Computed values

formula; symmetry; theory; magnetization M [μB per atom]
AgI2Cl; Cmc21; r²SCAN+rVV10; 0.0
Re2Al; I4/mmm; r²SCAN+rVV10; 0.0